Simulation summary

With HSE06, we obtain for GaPt3Ti2 (P4/mmm) (remark: doubtful) a DOS within ~0.2 eV of EF of 0.668 states/eV per atom.

With HSE12s, we obtain for GeSi7C2 (R3m) (external pressure of 2 GPa) a DOS within ~0.2 eV of EF of 0.048 states/eV per atom.

With PBEsol, we obtain for Hg2Cd2MgSe5 (I-4m2) (-2.4% [110] uniaxial strain) a strain energy per atom of 1.165 meV per atom and a uniaxial stress (tension positive) of -0.529 GPa.

With PBEsol, we obtain for V2CdCl6 (C2/m) (remark: not the ground state; doubtful) a directional harmonic mean hole mass ⟨1/mh*⟩⁻¹ of 5.140 m_0.

Calculations on VB2 (R-3m) (+0.8% [0001] uniaxial strain) with SevenNet-0 (machine-learned potential) (remark: without LO-TO splitting) yield a highest-frequency Γ mode without LO–TO splitting of 977 cm⁻¹.

With r2SCAN, we obtain for MgCdZnS3 (Cm) a calculated direct band gap of 2.559 eV.

With LDA, we obtain for PbSnZn2Sb4 (I-4) a cell volume per atom of 31.4 Å³ per atom.

Calculations on ZnIr3W2 (P4/mmm) with PET-OMat-S (machine-learned potential) yield a G_VRH of 138.8 GPa, a VRH Young's modulus of 354.2 GPa, an elastic constant C11 of 517.9 GPa, an elastic constant C12 of 116.3 GPa, an elastic constant C13 of 185.5 GPa and an elastic constant C33 of 368.6 GPa.

With r2SCAN, we obtain for Sn2Ir2Al (P-3m1) a DOS within ~0.2 eV of EF of 0.233 states/eV per atom, a Drude plasma energy ħω_p averaged over directions of 4.415 eV, a free-carrier plasma energy in the ab plane of 4.866 eV, a bare c-axis plasma frequency ωp,c of 3.335 eV, a directionally averaged resistivity–mean free path product of 20.88 10⁻¹⁶ Ω m² and a ρ0λ within the basal plane of 17.50 10⁻¹⁶ Ω m².

Calculations on stannite-type SnMnCu2S4 with PBEsol+DMFT yield a highest long-lived on-site d-electron moment in the paramagnetic (PM) phase of 4.461 μB and a largest instantaneous d-shell moment m_inst of 4.508 μB.

With PET-OMat-S (machine-learned potential), we obtain for Cd2Hg2SeTe3 (P3m1) a G_VRH of 13.16 GPa, a VRH Young's modulus of 35.05 GPa, an elastic constant C11 of 53.63 GPa, an elastic constant C12 of 28.91 GPa, an elastic constant C13 of 21.64 GPa and an elastic constant C33 of 61.86 GPa.

Calculations on Pb3HgSn2Te6 (Amm2) with r2SCAN yield a wavenumber of the lowest-lying optical phonon at the Brillouin zone centre (negative if imaginary) of -35.63 cm⁻¹.

Calculations on LaCu2P2 (P-3m1) with HSE03 yield a DOS within ~0.2 eV of EF of 0.491 states/eV per atom.

With rMS-RPBEl, we obtain for MgGa2Se4 (Cmcm) (remark: doubtful: it includes the strain energy of another functional's geometry) an enthalpy of formation of -0.50 eV per atom.

With evGW0@r²SCAN, we obtain for SiC (Imm2) (external pressure of 15 GPa) a calculated direct band gap of 2.483 eV. In experiments on SiC (3C, F-43m) at ambient pressure, the smallest direct gap is 5.8 eV (X5v-X1c critical point transition, assigned with band calculation, reflectivity).

Calculations on LuAgOS (Cmme) with AM05 yield a calculated electronic band gap of 1.31 eV.